ωB97X-D3(BJ) gives gaseous YCl3(NH3)⁻ (doublet, anion of: amminetrichloroyttrium) a largest Cl-Y-N angle of 169 degrees.